Calculated properties

With r2SCAN ΔSCF on r2SCAN+rVV10 geometries, we obtain for a C atom (in C6H18N3Zr; bonded to 3 H and N; one of 6 alike) of the adsorbed product of the step O-H* + Zr(NMe2)4 → O-Zr(NMe2)3* + HNMe2 on hydroxylated α-Al2O3(0001) surface with 15.3 bridging OH groups per nm² (θ = 0.73 nm⁻²) (remark: not checked against measurements; the product may have lower forms) a C 1s XPS binding-energy shift referenced to the 8-atom mean for C bonded to 3 H and N in gaseous Zr[N(CH3)2]4 of -1.49 eV, an initial-state part of the C 1s shift (relative to C bonded to 3 H and N in gaseous Zr(NMe2)4, a mean over 8 such atoms) of -0.69 eV and a final-state (screening) component of the C 1s core-level shift relative to C bonded to 3 H and one N neighbour in gaseous tetrakis(dimethylamido)zirconium, averaged over 8 such atoms of -0.80 eV.